HSE predicts that LiICl2 in P63/mmc has a calculated smallest direct gap of 2.101 eV and a hole mass (harmonic mean over directions) of 0.958 m_e.